{"compound": "In2SeS", "system": "two-dimensional crystal", "method": "HSEsol", "theoretical smallest direct gap [eV]": 2.673}
{"compound": "ThPb", "space_group": "#141", "method": "r²SCAN+SOC", "remark": "doubtful: it includes the strain energy of another functional's geometry", "formation energy [eV/atom]": -0.35}
{"compound": "silica", "space_group": "#180", "system": "biaxially strained by +1% in the (10-10) plane", "method": "DFT-r2SCAN", "theoretical band gap [eV]": 6.22, "lab value": "unstrained SiO2 (phase not stated): band gap 9.1 eV (298 K)"}
{"compound": "BaAl4", "space_group": "#139", "method": "RPBE", "density of states within about 0.2 eV of the Fermi level [states/eV per atom]": 0.265}
{"compound": "4H-SnSe2", "space_group": "P63mc", "system": "-3% biaxial strain in the (0001) plane", "method": "PBE+D3(BJ)", "lattice constant a [Å]": 3.724, "lattice constant c [Å]": 12.34, "density [g/cm³]": 6.201, "mean distance to the nearest neighbour [Å]": 2.700, "shortest distance from Se to its first shell of neighbours [Å]": 2.700, "longest distance from Se to its first shell of neighbours [Å]": 2.702, "lab value": "unstrained SnSe2 (trigonal, P-3m1): density 6.01 g/cm³"}
{"compound": "InGaN2", "space_group": "#156", "system": "under uniaxial strain of -3% in the [11-20] direction, other dimensions fixed", "method": "DFT-PBEsol", "energy relative to the unstrained cell [meV/atom]": 10.04, "uniaxial stress, positive in tension [GPa]": -7.978}
{"compound": "NbMoS3Se", "system": "two-dimensional crystal", "method": "AM05", "density of states within about 0.2 eV of the Fermi level [states/eV per atom]": 0.570}
{"compound": "Pb4SnS2Te3", "space_group": "#12", "system": "biaxially strained by -1% in the (001) plane", "method": "DFT-PBEsol", "longest distance from Te to its first shell of neighbours [Å]": 3.259, "strain normal to the (001) plane [%]": 0.624}
{"compound": "BaSrRu2O6", "space_group": "P4/mmm", "system": "+2% uniaxial strain along [110], other dimensions held", "method": "DFT-PBE", "theoretical band gap [eV]": 0.00}
{"compound": "Li3Au", "space_group": "#225", "method": "DFT-PBEsol", "bulk modulus [GPa]": 37}
{"compound": "SnZrSi2O8", "space_group": "#156", "method": "PBE0@PBE", "theoretical smallest direct gap [eV]": 5.686}
{"compound": "BaSrTi2O6", "space_group": "P4/mmm", "system": "+2.4% uniaxial strain along [100]", "method": "RPBE", "volume [Å³/atom]": 13.1}